Relaxed structures from a DFT study of the gas-phase abstraction Ru(CH2CHCHCH2)(PhEt) + Br → Ru(cyclo[C(CHCH3)CHCHCHCHCH])(CH2CHCHCH2) + HBr; PhEt: ethylbenzene

They can include metastable forms and fragments. Learned potentials proposed many of the starting structures.

The reactants' complex (1 Br, 12 C, 16 H and 1 Ru atoms, doublet), relaxed in ωB97X-D3(BJ):
30
pbc="F F F"
Ru -0.035 1.418 0.357
C 1.51 2.3 1.41
H 2.378 1.684 1.674
H 1.777 3.245 0.922
C 0.366 2.222 2.278
H 0.37 1.622 3.193
C -0.859 2.742 1.782
H -1.792 2.525 2.313
C -0.846 3.32 0.466
H -1.815 3.494 -0.014
H -0.08 4.053 0.189
C 0.891 -3.401 -2.385
H 1.694 -3.735 -3.06
H -0.023 -3.292 -2.99
H 0.711 -4.199 -1.647
C 1.276 -2.087 -1.7
H 1.462 -1.3 -2.451
H 2.22 -2.216 -1.148
C 0.225 -1.556 -0.756
C -1.079 -1.295 -1.206
H -1.339 -1.495 -2.248
C -2.023 -0.706 -0.367
H -3.021 -0.475 -0.748
C -1.71 -0.419 0.974
H -2.472 -0.022 1.648
C -0.419 -0.718 1.455
H -0.183 -0.599 2.514
C 0.546 -1.25 0.577
H 1.552 -1.461 0.948
Br 0.717 1.6 -1.98
